Calculated properties

[PBEsol on r2SCAN geometries] tantalum (Ta) (space group P4₂/mnm, tetragonal), interstitial Co atom (Coᵢ) (remark: not checked against measurements): solution energy (against bulk Co) = 1.18 eV
[r2SCAN] tantalum disilicide (TaSi₂) (space group P6₂22, hexagonal), Co atom occupying a Ta lattice site (Co_Ta), rich limits set by the pure elements or spontaneous vacancies, ignoring other compounds (remark: not checked against measurements): solution energy (Ta-rich, Co from bulk Co) = 2.34 eV, solution energy (Si-rich, Co from bulk Co) = 0.96 eV
[r2SCAN] an extra Ca atom in hydrogenated amorphous silicon carbonitride (SiCN:H) with 39% H, charge 0, mean over cells' lowest sites (remark: not checked against measurements; the glass is a bond-switching model): solution energy (against bulk Ca) = -0.73 eV, solution energy (against a free Ca atom) = -2.84 eV
[RPBE on r2SCAN geometries] ditungsten carbide (W₂C) (space group P3̄1m, trigonal), Al atom occupying a C lattice site (Al_C), the lowest of the inequivalent sites, rich limits set by the pure elements or spontaneous vacancies, ignoring other compounds (remark: not checked against measurements): solution energy (W-rich, Al from bulk Al) = 4.37 eV, solution energy (C-rich, Al from bulk Al) = 4.47 eV
[r2SCAN] an extra Cu atom in amorphous Ta3N5, charge +1, Fermi level at mid-gap, mean over cells' lowest sites (remark: not checked against measurements; a learned potential made the glass): solution energy (against bulk Cu) = -0.49 eV, solution energy (against a free Cu atom) = -4.39 eV
[optB86b-vdW on r2SCAN geometries] Mo2N (space group I41/amd), interstitial Ni (remark: not checked against measurements; the host's order may not be its lowest; the perfect host can distort, which makes this less sure; a lower, rearranged form of the interstitial may be missing): solution energy (against bulk Ni) = 2.12 eV
[rev-vdW-DF2 on r2SCAN+rVV10 geometries] bond-switching model of amorphous SiO₂ at normal density, one Kr atom, at one cell's lowest site, centred 3.2 Å from the nearest atom of the undisturbed glass, closest contact Kr to O 3.24 Å (remark: not checked against measurements; the glass is a bond-switching model): solution energy (from the free gas, negative if bound) = -0.25 eV
[r2SCAN+rVV10] organosilicate glass (SiCOH) with one methyl group to each Si (modelled as Si22C22O33H66), one NH3 molecule, at one cell's lowest site, centred 2.51 Å from the nearest atom of the undisturbed glass, closest contact H to O 2.35 Å (remark: not checked against measurements; the glass is a bond-switching model): solution energy (from the free gas, negative if bound) = -0.47 eV, zero-point correction to the solution energy = 0.06 eV
[r2SCAN] Pd (space group Fm-3m), Cl trapped at a vacancy, Cl next to 12 Pd, including the vacancy's formation, Cl taken from Cl2 gas (remark: not checked against measurements; run without spin, though r2SCAN would give the crystal moments): solution energy (without zero-point energy) = 1.21 eV, solution energy (with zero-point energy) = 1.21 eV
[PBEsol on r2SCAN geometries] titanium disilicide (TiSi₂) (space group Fddd, orthorhombic), Mg atom occupying a Ti lattice site (Mg_Ti), rich limits set by the pure elements or spontaneous vacancies, ignoring other compounds (remark: not checked against measurements): solution energy (Ti-rich, Mg from bulk Mg) = 3.07 eV, solution energy (Si-rich, Mg from bulk Mg) = 1.06 eV
[optB86b-vdW on r2SCAN geometries] N₃Ta₄ (space group I4/mmm, tetragonal), interstitial Ru atom (Ruᵢ), an ordered alloy (remark: not checked against measurements): solution energy (against bulk Ru) = 5.75 eV
[r2SCAN] an extra Cu atom in amorphous SiO2, charge 0, mean over cells' lowest sites (remark: not checked against measurements; a learned potential made the glass): solution energy (against bulk Cu) = 3.45 eV, solution energy (against a free Cu atom) = -0.45 eV
[HSE06 on r2SCAN geometries] an extra Co atom in amorphous Si3N4, charge +1, Fermi level at mid-gap, mean over cells' lowest sites (remark: not checked against measurements; a learned potential made the glass; the guest binds to a flaw of the glass in some cells): solution energy (against a free Co atom) = -2.57 eV
[r2SCAN on r2SCAN+rVV10 geometries] sp²-bonded a-BN, one H2 molecule, at one cell's lowest site, centred 2.99 Å from the nearest atom of the undisturbed glass, closest contact H to B 2.95 Å (remark: not checked against measurements; the glass is a bond-switching model; for the intact gas, which may also react with the glass): solution energy (from the free gas, negative if bound) = -0.08 eV
[PBEsol on r2SCAN geometries] Au_i in amorphous W₂N, relaxed from the largest voids, mean over sites (remark: not checked against measurements; a learned potential made the glass; the glass settled further at some sites): solution energy (against bulk Au) = 0.13 eV
[r2SCAN] tantalum hemicarbide (Ta₂C) (space group P3̄m1, trigonal), W atom occupying a Ta lattice site (W_Ta) (remark: not checked against measurements): solution energy (against bulk W and bulk Ta) = 1.00 eV